HSE06+D3 run on NbSe2Cl2 (space group P-1), sheet, 2 layers finished: mean distance to the nearest neighbour = 2.457 Å, height between the outermost atoms = 11.02 Å, mean spacing of the layers = 6.682 Å
r2SCAN+D3(BJ) run on LaHI2 (space group Cmcm) finished: calculated band gap = 3.35 eV
MACE-MPA-0 (machine-learned potential) run on Cu2MnSbS4 (space group I-42m), neutral antimony vacancy defect, 32-atom cell, from the pure elements finished: defect formation energy = 0.92 eV
MGGAC run on LaPt2PdSi2 (space group C2/m), iridium atom occupying a platinum lattice site, 1 in 8 finished: density of states within about 0.4 eV of the Fermi level = 0.378 states/eV per atom
DFT (PBEsol) run on KTaN2(110) slab (space group I-42d), 4.1 Å film finished: electron affinity = 2.81 eV
DFT (r2SCAN) run on Pt3NiAl4 (space group P4/mmm), Ag substituting for Pt (14-fold site), 1 in 12 finished: density of states within about 0.4 eV of the Fermi level = 0.338 states/eV per atom
PET-OMat-S (machine-learned potential) run on ordered Mg2.5Zn0.5In (space group C2/m), lead atom occupying an indium lattice site, 1 in 8 finished: substitution energy = 0.14 eV
r2SCAN+rVV10 run on ordered AlP0.5As0.5 (space group R3), silicon atom occupying a phosphorus lattice site (site 1 of 2), 1 in 8 finished: substitution energy = 2.19 eV
AM05 run on Ca2La2Pd2CuAg (space group Cm) (remark: doubtful: it includes the strain energy of another functional's geometry) finished: energy of formation = -0.43 eV per atom
WC run on Y3Cu2Au (space group P4/mmm) finished: density of states within about 0.4 eV of the Fermi level = 0.695 states/eV per atom
DFT (r2SCAN) run on TiCoAl4, (010) surface slab, about 10 Å thick (on the ordered crystal's own axes), with Ge for the outermost Al finished: work function = 4.43 eV
hybrid DFT (HSE06) run on RhNi4(101) slab (space group I4/m), 9.0 Å film (remark: doubtful: it includes the strain energy of another functional's geometry) finished: surface energy = 1.63 J/m²
hybrid DFT (HSE06) run on ZnBi2O4(010) slab (space group C2/m), 5.1 Å film finished: electron affinity = 2.80 eV
DFT (r2SCAN) run on TaW3Se6Te2 (space group Pmm2) (remark: doubtful: it includes the strain energy of another functional's geometry) finished: energy of formation = -0.53 eV per atom
r2SCAN+SOC run on AgCuAl3 (space group P-3m1), indium atom occupying a silver lattice site, 1 in 8 (remark: doubtful: it includes the strain energy of another functional's geometry) finished: substitution energy = 1.68 eV
r2SCAN+SOC run on BaRh6Si4 (space group P-6m2) finished: density of states within about 0.4 eV of the Fermi level = 0.343 states/eV per atom
DFT (r2SCAN) run on Pt3NiCuAl3 (space group R3), palladium atom occupying a nickel lattice site, 1 in 4 finished: substitution energy = -0.70 eV
hybrid DFT (HSE06) run on Sn4AsSeS2 (space group P2/m), neutral arsenic on the selenium site, 32-atom cell, from the pure elements (remark: doubtful: it includes the strain energy of another functional's geometry) finished: defect formation energy = 0.77 eV
r2SCAN+SOC run on LaTa4O12 (space group Im-3m), Nb substituting for Ta, 1 in 8 finished: density of states within about 0.4 eV of the Fermi level = 0.379 states/eV per atom
DFT (PBEsol) run on Gd2O3 (space group Ia-3), P substituting for O, 1 in 24 finished: substitution energy = 6.69 eV
r2SCAN+rVV10 run on CaPtAs(11-20) slab (space group P-6m2), 10.5 Å film finished: calculated band gap = 0.00 eV [experiment: bulk CaPtAs (I41md): band gap 0 eV (a metal, no gap)]
hybrid DFT (HSE06) run on La2Rh3Ge (space group P63/mmc), antimony atom occupying a germanium lattice site, 1 in 6 finished: density of states within about 0.4 eV of the Fermi level = 0.519 states/eV per atom
hybrid DFT (HSE06) run on BaGa (space group R-3m), neutral oxygen interstitial defect, 28-atom cell (remark: doubtful: a hybrid seldom loses a moment, so this one has probably kept a false state from its start) finished: net spin moment of the cell = 0.000 μB, largest spin moment on one atom = 0.025 μB
hybrid DFT (HSE06) run on AuPS2, nanosheet (remark: doubtful) finished: ionization potential = 5.39 eV
DFT (PBEsol) run on Ca2Au4Ga3Sn (space group P-4m2) (remark: doubtful: it relaxed to a cell whose proportions differ from the given one's by over 8%) finished: density of states within about 0.4 eV of the Fermi level = 0.408 states/eV per atom
vdW-DF run on P2Se (space group P21/m), lead atom occupying a phosphorus lattice site (next to 3 P), 1 in 16 (remark: doubtful: it includes the strain energy of another functional's geometry) finished: substitution energy = 0.42 eV
PBEsol+U+SOC run on LiCrSe2 (space group R-3m), (11-20) surface, 11.0 Å film finished: net moment = 0.75 μB per atom
MS-PBEl run on Zr5CN4 (space group Immm) finished: density of states within about 0.4 eV of the Fermi level = 0.300 states/eV per atom
DFT (PBEsol) run on Ti4AlSiN2 (space group P-6m2) finished: bulk modulus = 179 GPa
MACE-MPA-0 (machine-learned potential) run on InGa6AlP8 (space group P1), neutral aluminum on the gallium site (site 5 of 6), 32-atom cell, from the pure elements finished: defect formation energy = -0.06 eV
vdW-DF-C09 run on ScSbS2 (space group C2/c) finished: density of states within about 0.4 eV of the Fermi level = 0.171 states/eV per atom
PET-OMat-S (machine-learned potential) run on W5Ir4Ni (space group P4/mmm) finished: shear modulus (Hill average) = 159.2 GPa, Young's modulus (Hill average) = 406.8 GPa, elastic constant C11 = 607.4 GPa, elastic constant C12 = 104.8 GPa, elastic constant C13 = 207.2 GPa, elastic constant C33 = 486.6 GPa